{"compound": "Ta6PtSn", "space_group": "Pm-3", "method": "HSE", "density of states within about 0.4 eV of the Fermi energy [states/eV per atom]": 0.866}